Simulation summary

r2SCAN+rVV10 with HSE06 band edges run on Ca4As3 in Pbam, Sn on As's site, site 4f at 0 0.5 0.12, in the growth that favours it most (remark: further charges may be stable) finished: defect formation energy with EF halfway between the VBM and CBM = 0.38 eV